According to PBEsol on HSE06 geometries, the Nb-Si pair (Nb_Zr–Si_Zr) in monoclinic ZrO2 [P2_1/c] (charge 0, spin 1/2, about C1 symmetry, nucleus: Nb with 7 O at 2.00 to 2.51 Å, part of the defect and with the most spin) (remark: transition-metal guests' couplings missed their lab check; the orbital term is left out, and may be large) has an anisotropic hyperfine constant b of ⁹³Nb (A∥ = a + 2b) of 83.1 MHz.